At the vdW-DF-C09 level, a neutral O vacancy in Na3OCl [Pm-3m] (40-atom cell, from the pure elements) (remark: doubtful: it includes the strain energy of another functional's geometry) shows an E_f of 5.4 eV.
At the PBEsol level, a neutral P-on-Al antisite in zinc-blende AlP [F-43m] (54-atom cell, P-rich) (remark: doubtful) shows an E_f of 1.6 eV.
At the PBEsol level, a Cu_i× center in Ga7P4As2Sb [P1] (28-atom supercell, referenced to the pure elements) shows an E_f of 1.8 eV.
At the PBEsol level, a neutral O vacancy (site 2 of 4) in Hf2ZrTiO8 [Cmm2] (24-atom cell, from the pure elements) (remark: doubtful: it includes the strain energy of another functional's geometry) shows an E_f of 6.5 eV.
According to PBE, a neutral O vacancy in corundum-type In2O3 [R-3c] (30-atom cell, O-rich) has an E_f of 3.6 eV.
At the LDA level, a V_S× center (site 4 of 4) in Mo3ReS8 [Pmm2] (24-atom supercell, referenced to the pure elements) (remark: doubtful: it includes the strain energy of another functional's geometry) shows an E_f of 2.1 eV.
According to revPBE, a neutral S-on-Bi antisite in TlBiS2 [R-3m] (28-atom cell, from the pure elements) (remark: doubtful: it includes the strain energy of another functional's geometry) has an E_f of 3.2 eV.
At the MACE-MPA-0+D3(BJ) (machine-learned potential) level, a V_S× center (site 3 of 5) in W3MoS5Se3 [P3m1] (36-atom supercell, referenced to the pure elements) shows an E_f of 3.1 eV.
According to SevenNet-l3i5 (machine-learned potential), a V_S× center in Li3PS4 [I-42m] (32-atom supercell, referenced to the pure elements) has an E_f of 1.6 eV.
At the SevenNet-0 (machine-learned potential) level, a neutral vanadium-on-Co antisite in VCoSi [I-4m2] (24-atom supercell, -1% in-plane biaxial strain, (001)-oriented in the ordered crystal's frame, pure-element reservoirs) shows an E_f of 1.9 eV.
At the r²SCAN+SOC level, a V_Ta× center in Ta2NbWAl12 [Pmmm] (32-atom supercell, referenced to the pure elements) (remark: doubtful: it includes the strain energy of another functional's geometry) shows an E_f of 2.0 eV.
At the r2SCAN level, a neutral Al-on-Co antisite in CoAl5 [P2/m] (36-atom cell, Al-rich) (remark: doubtful: it includes the strain energy of another functional's geometry) shows an E_f of 0.1 eV.
According to LDA, a neutral K vacancy in KSnP [P63mc] (24-atom cell, from the pure elements) (remark: doubtful: it includes the strain energy of another functional's geometry) has an E_f of 2.0 eV.
According to PET-OMat-S (machine-learned potential), a C_Si× center in 3C-SiC [F-43m] (54-atom simulation cell, C-rich chemical potentials) has an E_f of 3.0 eV.
At the PBEsol level, a neutral B vacancy (site 2 of 2) in GaAl3B2N6 [Cm] (36-atom cell, from the pure elements) shows an E_f of 7.0 eV.
According to LDA, a V_Sb× center in PbSb2O3S3 [Cm] (27-atom supercell, referenced to the pure elements) (remark: doubtful: it includes the strain energy of another functional's geometry) has an E_f of 4.4 eV.
According to PBEsol+D3(BJ), a neutral As-on-Zn antisite in chalcopyrite ZnSiAs2 [I-42d] (32-atom cell, from the pure elements) (remark: doubtful: it includes the strain energy of another functional's geometry) has an E_f of 2.3 eV.
According to PBE, a V_Al× center (next to 1 As and 3 P) in Al2PAs [R3m] (in-plane biaxial strain of +1.2%, (0001) orientation (pseudocubic {111}), 52-atom simulation cell, elemental phases as reference) (remark: doubtful: it includes the strain energy of another functional's geometry) has an E_f of 4.6 eV.
At the PET-OMat-S+D3(BJ) (machine-learned potential) level, a Te_Mo× center (next to 6 S) in Mo2S2SeTe [P3m1] (24-atom supercell, referenced to the pure elements) shows an E_f of 5.2 eV.
According to PBE, a Li_Ta× center in Li2TaNbO6 [R3] (40-atom supercell, referenced to the pure elements) has an E_f of 12.4 eV.
According to PBEsol, a V_C× center (next to 6 Ti) in NbTi3C4 [R-3m] (32-atom supercell, referenced to the pure elements) (remark: doubtful: it includes the strain energy of another functional's geometry) has an E_f of 1.0 eV.
According to MACE-MPA-0 (machine-learned potential), a neutral Pd vacancy (4-fold site) in SrPd2As2 [P4/nmm] (30-atom cell, from the pure elements) has an E_f of 1.1 eV.
At the PET-MAD-S 1.6 (machine-learned potential) level, a V_Rh× center (site 1 of 2) in Rh5PtB6 [R32] (24-atom supercell, referenced to the pure elements) shows an E_f of 2.5 eV.
According to PBEsol, a neutral N-on-C antisite (next to 3 Hf and 3 Zr) in Hf2Zr2C3N [R-3m] (32-atom cell, from the pure elements) has an E_f of -2.1 eV.